First-principles data

Task: estimate the PBE0 result for CsHfF5 (Cmm2).
Answer: calculated band gap E_g 8.81 eV